Simulation summary

formula & case & theory & remark & frequency of the lowest phonon-scattering resonance, sharp or broad, determined from scattering phase shifts [THz] \\
\hline
zinc-blende SiC & platinum at an interstitial site ($\mathrm{Pt_{i}}$), q = +2 & HSE06 (partly with r²SCAN force constants) + T-matrix & not checked against measurements; the defect's scattering is probably a little low; a charged defect's resonance can depend on the cell's size; from a small supercell, whose images affect the defect strongly & 2.7 \\
MgO & tin substitutional on magnesium ($\mathrm{Sn_{Mg}}$), q = +2 & PBEsol (partly with r²SCAN force constants) + T-matrix & not checked against measurements; the defect's scattering is probably a little low; a charged defect's resonance can depend on the cell's size & 5.0 \\